DFT results

## Sn2PtSe6 (C2/m), Bi substituting for Se (next to 1 Pt and 2 Sn), 1 in 18
rev-vdW-DF2 results
remark: doubtful: it includes the strain energy of another functional's geometry
energy of substitution: 1.1 eV

## MgTiPdIn (P4mm), Ge_In, 1-in-8 replacement
r2SCAN+SOC results
energy of substitution: 0.0 eV

## Mo₂VSe₂Te₄ (P3m1), neutral Se_Te (site 1 of 4), cell size N_atoms = 36
PBEsol+DMFT results
largest screened d-shell local moment in the paramagnetic phase: 0.728 μB
max. instantaneous d moment: 1.913 μB

## Nb₂Mo₂O₁₁ (R3̄m), freestanding sheet, 1 monolayer
r2SCAN+D3(BJ) results
computed smallest valence-to-conduction band gap at the same k-point: 2.758 eV